Simulation summary

1. Pt₂SnO₆ (#12): r2SCAN+D3(BJ) (remark: doubtful) CBM effective mass 0.97 m0
2. Mo₃Ta₄ (#12), under biaxial strain of -0.5% in the (001) plane: EAM (force field) volume per atom 16.8 Å³/atom